When the 90 O atoms in amorphous gallium zinc oxide with an atomic Ga:Zn ratio of 1:1 (sample 7, generated by quenching, no defect introduced) is calculated with r2SCAN with semicore states (remark: such values missed their lab check; a learned potential made the glass), the absolute oxygen-17 quadrupolar coupling C_Q averaged over all oxygen atoms is 4.08 MHz, the mean abs(C_Q) of ¹⁷O (60 sites, O–metal CN = 3) is 4.78 MHz and the mean abs(C_Q) of ¹⁷O (30 sites, O–metal CN = 4) is 2.69 MHz.